MoP (P63/mmc), (11-20) surface, 12.9 Å film by r2SCAN meta-GGA => density of electronic states g(E) within roughly 0.2 eV on either side of the Fermi level 0.539 states/eV per atom
3R-calcium disilicide (R-3m, rhombohedral) by revPBE => density of electronic states g(E) within roughly 0.2 eV on either side of the Fermi level 0.223 states/eV per atom, average Fermi velocity 4.094 10⁵ m/s
WTiSi2 (P-6m2), (010) surface, 8.9 Å film by BLYP => density of electronic states g(E) within roughly 0.2 eV on either side of the Fermi level 0.810 states/eV per atom
Ba2Ag2PBi (P-6m2, hexagonal) by DFT (PBEsol) (remark: doubtful) => density of electronic states g(E) within roughly 0.2 eV on either side of the Fermi level 0.085 states/eV per atom
Li3In (Fm-3m, cubic) by DFT (PBE) => density of electronic states g(E) within roughly 0.2 eV on either side of the Fermi level 0.400 states/eV per atom, average Fermi velocity 8.468 10⁵ m/s
WGeSi (I4mm) by revPBE => density of electronic states g(E) within roughly 0.2 eV on either side of the Fermi level 0.173 states/eV per atom, average Fermi velocity 4.753 10⁵ m/s
(100) ZrVSi2 surface (Pmn21, orthorhombic), 7.3 Å slab by DFT (PBE) => density of electronic states g(E) within roughly 0.2 eV on either side of the Fermi level 0.840 states/eV per atom
(100) PbSn surface (Pmma, orthorhombic), 11.8 Å slab by PBE+SOC => density of electronic states g(E) within roughly 0.2 eV on either side of the Fermi level 0.356 states/eV per atom